Compound	Symmetry	System	Method	Remark	Median energy of the optical transitions [eV]
BiF3	P63/mmc	-	PBEsol	-	7.465
In2Al5Sb6As	R3m	-	r2SCAN	-	3.819
Cs3SF	Pm-3m	-	GW (G0W0@r2SCAN)	doubtful: the result may have an error that comes from the set-up or the analysis	8.492
CsKSe	P4/nmm	-	AM05	-	5.064
Ca2CdZnSe4	Fmm2	-	HSE06	-	6.210
nitrogen	Immm	at 1.5 GPa	HSE06+BSE	-	12.21
BaZrGeO5	C2/c	-	r2SCAN	-	9.710
InAlW2O8	P-3m1	-	r2SCAN	-	7.610
SiBr4	C2/c	-	HSE06+BSE	-	8.598
wurtzite-stannite copper zinc silicon selenide	-	at 1.5 GPa	r2SCAN	-	5.178
BaAl2ZrO6	R-3	-	r2SCAN	-	10.50
Zn5CdSiO8	Immm	-	PBEsol	-	7.762